Computed values

CsLi2SbBr6 in R-3 / PET-MAD-S 1.6 (machine-learned potential) / elastic stiffness c44 4.38 GPa / Voigt-Reuss-Hill Poisson ratio ν_VRH 0.294 / longitudinal acoustic velocity (polycrystalline average) 2.532 km/s / transverse acoustic velocity v_T in polycrystalline form 1.368 km/s / elastic Debye temperature θ_D 137.3 K
Ba2Cu2Cd2S5 in C2/m, [001] axis strained by +2%, remaining dimensions unchanged / r2SCAN / average nearest-neighbor distance 2.533 Å / minimum first-shell distance around Cu 2.288 Å / distance from Cu to its farthest first-shell neighbor 2.306 Å
HgZn2Te3 in C2221 / LDA / harmonic mean of the directional hole effective masses 0.103 m₀
La3As2S in P-3m1 / r2SCAN / bulk resistivity at room temperature 25.0 μΩ-cm
YCuGa5 in P4/mmm / PBEsol / K_0 81 GPa
SrMgZnGa2 in I-4m2, under biaxial strain of -0.75% in the (110) plane / HISS / min. optical phonon freq. at Γ (imag. as negative) 96.48 cm^-1
Ba4ClF7 in Pm / HSE06 / V/N 21.1 Å3/atom
PbHgSSe in P3m1 / r2SCAN / min. optical phonon freq. at Γ (imag. as negative) 31.38 cm^-1 / average lattice thermal conductivity at 300 K 0.879 W/mK / κ_ph(300 K) perpendicular to the c axis 0.973 W/mK / c-axis phonon thermal conductivity κ_ph at T = 300 K 0.691 W/mK / Tr(κ_L)/3 at 300 K with zero isotopic mass variance 0.881 W/mK